Calculated properties

adsorbate-free (111) surface of CoSi₂ with Si/Co/Si as its top three atomic layers, surface Si atom (bonded to 3 Co and 2 Si, and to Zn of the adsorbate; level with the adsorbate-free surface's top heavy atom; one of 3 alike) beside reacted ZnEt2 (split into C2H5Zn (on Co and Si) and C2H5 (on Si)), coverage 0.91 per nm²; r2SCAN+rVV10 (remark: other products may be lower); shortest Si–Co bond length 2.22 angstrom; Si-Co bond length (max) 2.26 angstrom; shortest Si-Si bond distance 2.55 angstrom; upper end of the Si–Si bond-length range 2.57 angstrom; Si–Zn bond length to the adsorbate 2.60 angstrom